Compound & Symmetry & Case & Functional & Remark & Result \\
\hline
monoclinic Mg$_{2}$Ga$_{10}$B$_{3}$N$_{3}$P$_{12}$ & No. 8 & large pair separation & HSE & doubtful & net spin magnetization integrated over the cell 0.000 Bohr magnetons \\
trigonal CaFeTeO$_{6}$ & No. 149 & neutral Ca self-interstitial, 27-atom host supercell & DFT-LDA & - & net spin magnetization integrated over the cell 4.001 Bohr magnetons; largest single-site spin moment (m$_{max}$) 1.217 Bohr magnetons \\
trigonal Cd$_{6}$STe$_{5}$ & No. 156 & neutral missing Cd atom (site 4 of 6), 36-atom host supercell & r2SCAN+D4 & doubtful & net spin magnetization integrated over the cell 0.284 Bohr magnetons; largest single-site spin moment (m$_{max}$) 0.051 Bohr magnetons \\
cadmium manganese bromide (CdMn$_{2}$Br$_{6}$) & - & neutral missing Cd atom in a sheet, 36-atom host supercell & r²SCAN & - & net spin magnetization integrated over the cell 38 Bohr magnetons; largest single-site spin moment (m$_{max}$) 4.426 Bohr magnetons \\